DFT results

MACE-MPA-0+D3(BJ) (machine-learned potential) gives Na₂CaZrO₄ [P1] a formation energy per atom of -2.84 eV per atom.
DFT-PBEsol gives Mg₂CdZnO₄ [C2/m] a formation energy per atom of -1.92 eV per atom.
DFT-PBEsol gives In3Cu5O4 [C2/m] (remark: doubtful) a formation energy per atom of -0.43 eV per atom.
PBE+U gives BaFe2GeO6 [Cc] a formation energy per atom of -2.17 eV per atom.
DFT-PBE gives ordered Ta₀.₆₂₅Nb₀.₃₇₅C [R3m] a formation energy per atom of -0.64 eV per atom.
revPBE gives RuPd₂Ni₃Si₃ [Amm2] a formation energy per atom of -0.55 eV per atom.
revPBE predicts that Co₃NiFe₈ [Pm3̄m] (remark: doubtful: it includes the strain energy of another functional's geometry) has a formation energy per atom of 0.47 eV per atom.
DFT-PBEsol gives HfPdSi [Pnma] a formation energy per atom of -1.03 eV per atom.
DFT (LDA) predicts that HfNbSn2S8 [Cm] (remark: doubtful: it includes the strain energy of another functional's geometry) has a formation energy per atom of -0.91 eV per atom.
PBE+U gives ErGdSn [P6₃/mmc] a formation energy per atom of -0.57 eV per atom.
rSCAN gives half-Heusler TiRuSb a formation energy per atom of -0.53 eV per atom.
LAK predicts that RuS₂ [Pnnm] (remark: doubtful: it includes the strain energy of another functional's geometry) has a formation energy per atom of -0.64 eV per atom. In the lab, RuS2 (Pa-3) shows a formation enthalpy of -48.1 kcal/mol (298 K).
PET-OMat-S (machine-learned potential) gives TaW₂Mo [C2/m] (C2/m configuration, 67% heteroatomic pairs) a formation energy per atom of -0.09 eV per atom.
rev-vdW-DF2 predicts that ZrWS₂ [Pmm2] has a formation energy per atom of -0.93 eV per atom.
DFT-PBE gives Hg₃Zn₃S₅Te [P3m1] a formation energy per atom of -0.38 eV per atom.
PET-OMat-S (machine-learned potential) gives Y₂Sc₂InN₅ [R3m] a formation energy per atom of -1.41 eV per atom.
SevenNet-0 (machine-learned potential) gives ZrSe₂ [I4₁/amd] (remark: doubtful: it includes the strain energy of another functional's geometry) a formation energy per atom of -1.18 eV per atom.
MACE-MPA-0 (machine-learned potential) gives rock salt CdS (starting from the halite prototype) (remark: doubtful: it includes the strain energy of another functional's geometry) a formation energy per atom of -0.50 eV per atom. As measured, CdS (P63mc) has a formation enthalpy of -144 kJ/mol, or -0.746 eV/atom (298 K).
LAK predicts that CrNbO₄ [Cmmm] (remark: doubtful: it includes the strain energy of another functional's geometry) has a formation energy per atom of -2.69 eV per atom.
revPBE+D3(BJ) gives SrMg₂F₆ [P3̄m1] a formation energy per atom of -3.48 eV per atom.
DFT-PBE gives PbGe3Se4 [Cm] (remark: doubtful: it includes the strain energy of another functional's geometry) a formation energy per atom of -0.28 eV per atom.
DFT-PBE predicts that WHfO₄ [Cmmm] (remark: doubtful: it includes the strain energy of another functional's geometry) has a formation energy per atom of -2.44 eV per atom.
DFT-PBE predicts that Tb₂Co₃Si [P6₃/mmc] has a formation energy per atom of -0.42 eV per atom.
DFT-PBE gives PbGeO₂S₂ [Cmmm] a formation energy per atom of -0.46 eV per atom.
r²SCAN+rVV10 predicts that CoAg₂Al [R3̄m] (remark: doubtful: it includes the strain energy of another functional's geometry) has a formation energy per atom of 0.23 eV per atom.
PET-OMAD-S (machine-learned potential) predicts that AlBN₂ [Cm] (remark: doubtful: it includes the strain energy of another functional's geometry) has a formation energy per atom of -1.04 eV per atom.
PET-OMat-S (machine-learned potential) gives MnCoPt₃Pd₃ [P4̄m2] a formation energy per atom of -0.16 eV per atom.
WC predicts that PbGa₂H₂ [P3̄m1] (remark: doubtful: it includes the strain energy of another functional's geometry) has a formation energy per atom of 0.21 eV per atom.
RPBE predicts that ordered Sc₀.₅In₀.₅N [R3̄m] (remark: doubtful: it includes the strain energy of another functional's geometry) has a formation energy per atom of -0.80 eV per atom.
DFT-r2SCAN gives Co₃Ni [P6̄m2] (remark: doubtful: it includes the strain energy of another functional's geometry) a formation energy per atom of -0.01 eV per atom.
DFT-PBEsol gives CoPt₃Ge₂Si₂ [P4mm] a formation energy per atom of -0.45 eV per atom.
DFT-PBE gives Pb4SnS3Te2 [I4mm] a formation energy per atom of -0.43 eV per atom.